Computed values

| formula | space group | case | theory | remark | result |
|---|---|---|---|---|---|
| ordered GaTe0.5Se0.5 | P-6m2, no. 187 | -2.4% biaxial strain in the (0001) plane | LDA | without LO-TO splitting | highest-frequency Γ mode without LO–TO splitting 309 1/cm |
| Co2Pt3Si10 | I4/mmm, no. 139 | -2.4% biaxial strain in the (001) plane | r2SCAN | - | electronic density of states near the Fermi level (within about 0.4 eV) 0.167 states/eV per atom; strain energy 9.290 meV/atom; average in-plane stress (σxx + σyy)/2 (tensile > 0) -4.252 GPa |
| In2GaAlO6 | P-6m2, no. 187 | - | PBE+D3(BJ) | - | elastic stiffness c13 121.0 GPa; elastic stiffness c33 273.6 GPa; elastic stiffness c44 93.04 GPa; VRH Poisson's ratio 0.307; isotropic aggregate VP 6.747 km/s; transverse wave speed cT in a polycrystalline solid 3.560 km/s |
| Fe2Co2Ni | R3m, no. 160 | - | PBEsol | - | total magnetic moment per atom 1.7 μB per atom |